Task: estimate the rev-vdW-DF2 result for cyclo[CH2CH2CH2CH2CH2CH2CH2CH] adsorbed on Cu(111).
Answer: shortest bond from adsorbate C to surface Cu 2.08 Å and longest C-C bond length within the adsorbate 1.55 Å

Q: What does r2SCAN+rVV10 give for Ru(EtCp)2 adsorbed on bare Cu2O(111) (coverage 0.81 per nm², intact) (remark: the surface is metastable, as it has a lower form)?
A: The shortest bond from adsorbate C to surface Cu is 2.11 Å, the largest change in C-C bond length on adsorption is 0.052 Å and the largest change in Ru-C bond length on adsorption is 0.023 Å.